Computed values

Crystal & Space group & Theory & Theoretical energy band gap [eV] \\
\hline
BaIr2N2Sr & P-4m2 & HSE06 hybrid DFT & 0.00 \\
La4Sb3S & P2/c & r2SCAN+rVV10 & 0.00 \\